At the ωB97M-V/SMD//B3LYP-D4 level, the second transition state in the aqueous oxidation of the Si-Ge bond of Si(GeH3)3-GeH3 (a cluster model of SiGe) by H2O2 (3 further explicit waters, etchant at 1 mol/L, multistep oxidation; at this point: Ge-O forms, Si-Ge breaks and O-O breaks) shows a Si-Ge Wiberg bond order (bond to the leaving group) of 0.81, an intrinsic atomic orbital charge on the central Si of 0.35 e and an intrinsic atomic orbital charge on the leaving Ge of 0.21 e.
According to ωB97M-V/SMD//B3LYP-D4, the intermediate in the aqueous oxidation of the Si-Ge bond of SiH(GeH3)2-GeH3 (a cluster model of SiGe) by HO2⁻ (3 further explicit waters, etchant at 1 mol/L, multistep oxidation; at this point: adduct) has a Si-Ge Wiberg bond order (bond to the leaving group) of 0.91, an intrinsic atomic orbital charge on the central Si of 0.49 e, an intrinsic atomic orbital charge on the leaving Ge of 0.17 e and a Si-O Wiberg bond order (new bond) of 0.41.
According to ωB97M-V/SMD//B3LYP-D4, the second transition state in the aqueous cleavage of the Si-Ge bond of SiH2F-GeH3 (a cluster model of SiGe) by water (3 further explicit waters, in pure water, associative path; at this point: Si-Ge breaks) has a Si-Ge Wiberg bond order (bond to the leaving group) of 0.15, an intrinsic atomic orbital charge on the central Si of 1.40 e and an intrinsic atomic orbital charge on the leaving Ge of -0.36 e.
According to ωB97M-V/SMD//B3LYP-D4, the first TS on the Si–Ge cleavage pathway for F⁻ attack on the SiGe model cluster SiH(GeH<sub>3</sub>)<sub>2</sub>-GeH<sub>3</sub> in aqueous solution (3 further explicit waters, etchant at 1 mol/L, associative path; at this point: Si-F forms) has a Si-Ge Wiberg bond order (bond to the leaving group) of 0.97, an intrinsic atomic orbital charge on the central Si of 0.33 e, an intrinsic atomic orbital charge on the leaving Ge of 0.22 e and a Si-F Wiberg bond order (forming bond) of 0.16.
At the ωB97M-V/SMD//B3LYP-D4 level, the first intermediate in the aqueous cleavage of the Si-Ge bond of SiH(GeH3)(SiH3)-GeH3 (a cluster model of SiGe) by F⁻ (3 further explicit waters, etchant at 1 mol/L, associative path; at this point: adduct) shows a Si-Ge Wiberg bond order (bond to the leaving group) of 0.96, an intrinsic atomic orbital charge on the central Si of 0.41 e, an intrinsic atomic orbital charge on the leaving Ge of 0.19 e and a Si-F Wiberg bond order (new bond) of 0.26.
According to ωB97M-V/SMD//B3LYP-D4, intermediate IM2 in the Si-Ge bond-breaking reaction of HF<sub>2</sub>⁻(aq) with the SiGe model cluster Si(SiH<sub>3</sub>)<sub>2</sub>(OH)-GeH<sub>3</sub> (3 further explicit waters, etchant at 1 mol/L, associative path; at this point: with the bond broken and a new group on the center) has a Si-Ge Wiberg bond order (bond to the leaving group) of 0.17, an intrinsic atomic orbital charge on the central Si of 1.05 e, an intrinsic atomic orbital charge on the leaving Ge of -0.28 e and a Si-F Wiberg bond order (new bond) of 0.54.
At the ωB97M-V/SMD//B3LYP-D4 level, the first transition state in the aqueous oxidation of the Si-Ge bond of SiH2(GeH3)-GeH3 (a cluster model of SiGe) by HO2⁻ (3 further explicit waters, etchant at 1 mol/L, multistep oxidation; at this point: Si-O forms) shows a Si-Ge Wiberg bond order (bond to the leaving group) of 0.97, an intrinsic atomic orbital charge on the central Si of 0.37 e, an intrinsic atomic orbital charge on the leaving Ge of 0.21 e and a Si-O Wiberg bond order (forming bond) of 0.16.
According to ωB97M-V/SMD//B3LYP-D4, the first transition state in the aqueous oxidation of the Si-Ge bond of Si(GeH3)3-GeH3 (a cluster model of SiGe) by H2O2 (3 further explicit waters, etchant at 1 mol/L, multistep oxidation; at this point: Si-O forms and 2 H transfers) has a Si-Ge Wiberg bond order (bond to the leaving group) of 0.95, an intrinsic atomic orbital charge on the central Si of 0.27 e, an intrinsic atomic orbital charge on the leaving Ge of 0.21 e and a Si-O Wiberg bond order (forming bond) of 0.28.
At the ωB97M-V/SMD//B3LYP-D4 level, the second TS of hydrolytic Si–Ge bond scission by H2O in aqueous SiHF<sub>2</sub>-GeH<sub>3</sub> (a molecular model of SiGe) (3 further explicit waters, in pure water, associative path; at this point: Si-Ge breaks and 2 H transfers) shows a Si-Ge Wiberg bond order (bond to the leaving group) of 0.19, an intrinsic atomic orbital charge on the central Si of 1.74 e and an intrinsic atomic orbital charge on the leaving Ge of -0.38 e.
At the ωB97M-V/SMD//B3LYP-D4 level, the second transition state in the aqueous cleavage of the Si-Ge bond of SiH(OH)2-GeH3 (a cluster model of SiGe) by OH⁻ (3 further explicit waters, etchant at 1 mol/L, associative path; at this point: Si-Ge breaks) shows a Si-Ge Wiberg bond order (bond to the leaving group) of 0.37, an intrinsic atomic orbital charge on the central Si of 1.53 e and an intrinsic atomic orbital charge on the leaving Ge of -0.27 e.
According to ωB97M-V/SMD//B3LYP-D4, SiH<sub>2</sub>F-GeH<sub>3</sub> (SiGe cluster model) + H2O at TS1 of aqueous Si-Ge bond cleavage (3 further explicit waters, in pure water, associative path; at this point: Si-O forms and 2 H transfers) has a Si-Ge Wiberg bond order (bond to the leaving group) of 0.93, an intrinsic atomic orbital charge on the central Si of 0.97 e, an intrinsic atomic orbital charge on the leaving Ge of 0.14 e and a Si-O Wiberg bond order (forming bond) of 0.45.
At the ωB97M-V/SMD//B3LYP-D4 level, the second transition state in the aqueous oxidation of the Si-Ge bond of Si(GeH3)(OH)2-GeH3 (a cluster model of SiGe) by HO2⁻ (3 further explicit waters, etchant at 1 mol/L, multistep oxidation; at this point: Ge-O forms, Si-Ge breaks, O-O breaks and H transfer) shows a Si-Ge Wiberg bond order (bond to the leaving group) of 0.56, an intrinsic atomic orbital charge on the central Si of 1.35 e and an intrinsic atomic orbital charge on the leaving Ge of 0.07 e.
At the ωB97M-V/SMD//B3LYP-D4 level, the first intermediate in the aqueous cleavage of the Si-Ge bond of SiH2(GeH3)-GeH3 (a cluster model of SiGe) by water (helped by ethylenediamine) (3 further explicit waters, etchant at 1 mol/L, associative path; at this point: adduct) shows a Si-Ge Wiberg bond order (bond to the leaving group) of 0.49, an intrinsic atomic orbital charge on the central Si of 0.70 e, an intrinsic atomic orbital charge on the leaving Ge of -0.18 e and a Si-O Wiberg bond order (new bond) of 0.50.
According to ωB97M-V/SMD//B3LYP-D4, the second transition state in the aqueous oxidation of the Si-Ge bond of Si(GeH3)2(OH)-GeH3 (a cluster model of SiGe) by HO2⁻ (3 further explicit waters, etchant at 1 mol/L, multistep oxidation; at this point: Ge-O forms, Si-Ge breaks, O-O breaks and H transfer) has a Si-Ge Wiberg bond order (bond to the leaving group) of 0.58, an intrinsic atomic orbital charge on the central Si of 0.93 e and an intrinsic atomic orbital charge on the leaving Ge of 0.07 e.
At the ωB97M-V/SMD//B3LYP-D4 level, the first intermediate (INT1) of the SiH<sub>2</sub>(GeH<sub>3</sub>)-GeH<sub>3</sub> + NH<sub>2</sub>O⁻ reaction in water (Si–Ge bond cleavage, cluster model of SiGe) (3 further explicit waters, etchant at 1 mol/L, associative path; at this point: adduct) shows a Si-Ge Wiberg bond order (bond to the leaving group) of 0.72, an intrinsic atomic orbital charge on the central Si of 0.59 e, an intrinsic atomic orbital charge on the leaving Ge of -0.01 e and a Si-O Wiberg bond order (new bond) of 0.41.
At the ωB97M-V/SMD//B3LYP-D4 level, the second transition state in the aqueous cleavage of the Si-Ge bond of Si(OSiH3)3-GeH3 (a cluster model of SiGe under its native oxide) by OH⁻ (3 further explicit waters, etchant at 1 mol/L, associative path; at this point: Si-Ge breaks) shows a Si-Ge Wiberg bond order (bond to the leaving group) of 0.40, an intrinsic atomic orbital charge on the central Si of 1.77 e and an intrinsic atomic orbital charge on the leaving Ge of -0.24 e.